* rhombohedral aluminium oxide (R-3c), corundum-type structure, in tension along [10-10], other stresses relaxed: DFT (r2SCAN) distance between the Al-O neighbours that the load stretches most (at 0% tensile strain) 1.967 Å, distance between the Al-O neighbours that the load stretches most (at 1% tensile strain) 1.981 Å, distance between the Al-O neighbours that the load stretches most (at 2.5% tensile strain) 2.003 Å, distance between the Al-O neighbours that the load stretches most (at 5% tensile strain) 2.045 Å, distance between the Al-O neighbours that the load stretches most (at 7.5% tensile strain) 2.102 Å, distance between the Al-O neighbours that the load stretches most (at 8.8% tensile strain) 2.147 Å